Simulation summary

At the r2SCAN+rVV10 on r2SCAN geometries level, cleavage fracture on a (100) plane decorated with As_Si substitutional defects in Si [Fd-3m] (arsenic sheet concentration 1.69/nm², equivalent to 1 in every 4 primitive planar cells, neutral supercell, split at an interlayer distance of 1.36 Å) (remark: not checked against measurements) shows a change in rigid work of separation per As atom relative to the pure crystal of -2.23 eV, a maximum traction under rigid separation (estimated at the r2SCAN peak-traction opening) of 31.7 GPa and a relative change in maximum cleavage stress with respect to the pristine crystal, estimated at the separation where the r²SCAN traction peaks of -6.4 %.

At the r2SCAN on rescaled PBEsol geometries level, cleavage fracture on a (0001) plane decorated with As_Co substitutional defects in Co [P63/mmc] (arsenic sheet concentration 4.78/nm², equivalent to 1 in every 4 primitive planar cells, neutral supercell, split at an interlayer distance of 1.98 Å) (remark: not checked against measurements) shows a change in rigid work of separation per As atom relative to the pure crystal of -1.62 eV, an ideal cleavage strength (rigid separation, estimated at the opening where the PBEsol stress peaks) of 25.3 GPa and a relative change in peak traction with respect to the pure crystal, estimated at the PBEsol peak opening of -27.3 %.